Calculated properties

Crystal, Symmetry, Case, Theory, Electron affinity χ [eV]
(103)-oriented CuIrS₄Sn surface, Imma, "terminated by 2 S over Cu, SnIr₂ and 2 S, from the bulk band edges", DFT-r2SCAN, 4.27
GaAl4Sb5, Imm2, "(110) surface, ending in half a plane of Ga over Sb, from the bulk band edges", r2SCAN+rVV10, 3.61
KCuZrSe3, Cmcm, "(001) surface, ending in half a plane of KCuSe over Se, from the bulk band edges", DFT-r2SCAN, 3.99
(313̄)-oriented ordered Mg₀.₅Hg₀.₅S surface, Cm, "terminated by MgHgS₂ over MgHgS₂, from the bulk band edges", DFT-r2SCAN, 4.61
(011̄2)-oriented Cr₂K₂O₈Sr surface, R3̄m, "terminated by O over K, from the bulk band edges", DFT-r2SCAN, 3.94
(001)-oriented Ba₂CrO₄ surface, P2₁/c, "terminated by Ba over O, pattern: 2 of 2 that end so, from the bulk band edges", r2SCAN+U, 0.43
cubic CaTiO3, Pm-3m, "(100) surface, ending in TiO2 over CaO, from the bulk band edges", DFT-HSE06, 3.05
(110)-oriented Al₃B₄EuO₁₂ surface, C2, "terminated by O over O, B and EuO, from the bulk band edges", DFT-HSE06, 4.96